* CsBiF4 (space group R-3m, No. 166): DFT-LDA average volume per atom 18.6 Å3/atom